First-principles data

crystal & space group & case & method & remark & result \\
\hline
Ag2SiS3 & Cmc21 & - & r²SCAN & - & shear elastic modulus 15 GPa; elastic modulus (E) 41 GPa \\
KCo2Se3 & Cmcm & - & r²SCAN & - & mean atomic volume 24.9 A^3/atom \\
liberite (lithium beryllium silicate) & - & - & diffusion Monte Carlo on cohesion (with LDA's fixed nodes, against r2SCAN) & - & DMC correction to E_coh 0.01 eV/atom \\
BiInO4 & Cmmm & - & HSE & - & calculated bandgap 0.73 eV \\
Zr6RhTe2 & P-62m & - & the RPA on formation and cohesion (on r2SCAN's orbitals) & - & cohesive energy in the random-phase approximation 5.80 eV/atom \\
TiNbIr2 & P4/mmm & - & PBEsol+DMFT at 600 K with a fixed double counting & - & spectral weight on magnetic ions normalised to the total at the poorer edge of the DMFT energy gap, assigned 0 if there is no gap or a broad band sets it 0.00 % \\
(0001)-oriented AlGeTe surface & R-3m & - & r2SCAN+rVV10 & - & surface energy σ 0.12 J m-2 \\
CaZn2O3 & Immm & - & r2SCAN+rVV10 & - & formation energy -2.10 eV/atom \\
Y2O2Te & P-3m1 & - & r²SCAN & - & mean atomic volume 19.0 A^3/atom \\
Mg30NbVO32 & P4/mmm & - & r2SCAN+U & - & bulk modulus B 168 GPa \\
Mn3P & I-4 & - & r²SCAN & - & maximum local magnetic moment 3.41 Bohr magnetons; net magnetization 0.00 T; abs((N_↑ − N_↓)/(N_↑ + N_↓)) at E_F 0.00 %; magnetic energy difference ΔE = E_other − E_FM (lowest-energy other order) -56 meV per magnetic atom \\
(015)-oriented MnFe4 surface & Fmmm & - & r²SCAN & - & workfunction 3.74 eV \\
Ni6O7 & P-1 & - & r2SCAN+U & - & formation energy -1.10 eV/atom \\
B1 thorium monocarbide & - & - & r²SCAN & metallic, and in good metals electrons carry most of the heat & carrier thermal conductivity at room temperature according to the Wiedemann–Franz law 14.00 W/mK; Debye average elastic wave velocity (v_m) 3.03 km/s; maximum speed of sound in any direction 4.91 km/s; min. single-crystal sound speed (all directions) 2.55 km/s; polycrystalline specific acoustic impedance ρv_L 50.6 MRayl; Cahill–Watson–Pohl κ_L,min at room temperature 0.73 W/mK \\
InSbSe2 & R-3m & (01-18) surface & r2SCAN+rVV10 & perhaps lowered by a distortion & surface energy σ 0.33 J m-2 \\
half-Heusler ScAuPb & - & - & r²SCAN & - & calculated density 10.49 g cm⁻³; energy relative to the most stable decomposition products -40 meV atom⁻¹; E_coh 4.08 eV/atom \\